DFT results

According to HISS, an O vacancy near the interface of amorphous HfO2 on monolayer WSe2 (4.6 Å into the amorphous HfO2 from interface 1, at a site bonded to 4 Hf, Fermi level at the VBM of monolayer WSe2, against O2 molecules) (remark: one site in one model; not checked against measurements) has a defect formation energy E_f for q = +1 of 4.78 eV and a defect formation energy E_f for q = 0 of 6.45 eV. According to rev-vdW-DF2, SiIOC(CH3)(CHC(CH3)(O)) adsorbed on Sc/Si-terminated ScSi(010) (axes c < a < b) (remark: this method missed its lab check; some starts fell apart, so it may be short-lived) has a formation energy against CH4(g), H2O(g), SiH4(g), HI(g) and H2(g) of 0.57 eV. According to HISS, interstitial O near the interface of amorphous HfO2 on amorphous Al2O3 (1.8 Å into the amorphous HfO2 from interface 1, bonded to 2 Al + 1 O at charge +2, bonded to 4 Al at charge -2, Fermi level at the VBM of amorphous HfO2, against O2 molecules) (remark: one site in one model; its depth differs with its charge; not checked against measurements) has a defect formation energy E_f for q = +1 of -0.14 eV. At the optB88-vdW//rev-vdW-DF2 level, CH3CHI on Ru(0001) with 2.0 preadsorbed CH2CHCHCH2 per nm² (1.02 nm² cell) (remark: the same calculation in rev-vdW-DF2 missed its lab check on clean surfaces; an adsorbed state may be short-lived) shows a reaction energy to form it from the gases CH4, HI and H2 of 1.91 eV and an E_ads − E_ads(clean surface), positive if weaker of -0.09 eV. At the HISS level, near-interface O interstitial in the m-HfO2(001)/a-SiO2 stack (0.1 Å into the monoclinic HfO2 from interface 1, bonded to 1 O at charge +2, bonded to 2 Si at charge -2, Fermi level at the VBM of monoclinic HfO2, against O2 molecules) (remark: one site in one model; includes a wider rearrangement of the stack; its depth differs with its charge; not checked against measurements) shows a defect formation energy E_f for q = -1 of 3.58 eV. At the rev-vdW-DF2 level, SiH2I on Si-terminated TaSi2(10-12) with 3.9 preadsorbed N(CH3)2 per nm² (1.53 nm² cell) (remark: this method missed its lab check on clean surfaces; the surface itself rearranges; the layer rearranges into a higher form than its reference, and a lower one may exist; an adsorbed state may be short-lived) shows a reaction energy to form it from the gases SiH4, HI and H2 of -1.18 eV and an E_ads − E_ads(clean surface), positive if weaker of 0.59 eV. At the HSE06 level, interstitial O near the interface of GeO2 on Ge(001) (0.6 Å into the amorphous GeO2 from interface 1, bonded to 2 Ge at charge 0, bonded to 2 Ge at charge -2, Fermi level at the VBM of Ge, against O2 molecules) (remark: one site in one model; not checked against measurements) shows a defect formation energy E_f for q = -2 of -0.14 eV. At the r2SCAN level, oxygen at an interstitial site near the junction of orthorhombic-phase Hf0.5Zr0.5O2(100) and amorphous SiO2 (4.8 Å into the amorphous SiO2 from interface 1, bonded to 2 Si at charge 0, bonded to 2 Si at charge -2, Fermi level at the VBM of orthorhombic Hf0.5Zr0.5O2, against O2 molecules) (remark: one site in one model; the defect moves or rebonds away from this site; not checked against measurements) shows a defect formation energy E_f for q = 0 of 1.78 eV. At the r2SCAN level, oxygen vacancy in amorphous mixed In–Sn oxide, metal ratio In:Sn = 1:1 (mean over sites, Fermi level at the conduction band minimum, against ½O2) (remark: a learned potential made the glass; not checked against measurements; some of its traps are shallow in r2SCAN, and may ionise in a larger cell) shows an E^f (q = 0) of 3.19 eV. At the RPBE//rev-vdW-DF2 level, atomic H adsorbed on Ru/Si-terminated CsCl-type RuSi(110) precovered with 14.4 H per nm² (0.97 nm² cell) (remark: the same calculation in rev-vdW-DF2 missed its lab check on clean surfaces) shows a formation energy E_f with respect to gaseous H2 of 0.05 eV and an E_ads − E_ads(clean surface), positive if weaker of 0.14 eV. At the rev-vdW-DF2 level, CH2C(O)CHC(CH2)O adsorbed on the Ir (100) facet (remark: this method missed its lab check) shows a reaction energy to form it from the gases CH4, H2O and H2 of 3.82 eV. According to r2SCAN+rVV10//rev-vdW-DF2, Mo(PF3)5 adsorbed on the Mo/N-terminated (001) surface of β-Mo2N (remark: the same calculation in rev-vdW-DF2 missed its lab check; some starts fell apart, so it may be short-lived) has a formation energy referenced to solid Mo and gas-phase HF, PH3 and H2 of -13.34 eV.